| Compound | Space group | Theory | Result |
|---|---|---|---|
| Co2NiTi | P4/mmm, no. 123 | r2SCAN | shear modulus 99 GPa; modulus of elasticity in tension 253 GPa |
| VTc2Si | Fm-3m | the RPA on formation and cohesion (on PBEsol's orbitals) | RPA-calculated E_form -0.51 eV atom⁻¹; RPA atomization energy per atom 6.28 eV atom⁻¹ |
| BiMg4Pd3 | R-3m, no. 166 | r2SCAN | formation energy -0.6 eV atom⁻¹ |
| Hf2O9Ta2 | P2/c, no. 13 | r2SCAN | formation energy -3.4 eV atom⁻¹ |